DFT results

DFT (r2SCAN) predicts that Tl-1212 Cu₂PrBa₂TlO₇ has a transport spin polarization for the optimal current direction of 0.0 %, a largest altermagnetic splitting between spin-up and spin-down bands of 0.00 eV and an average altermagnetic spin splitting of 0.000 eV.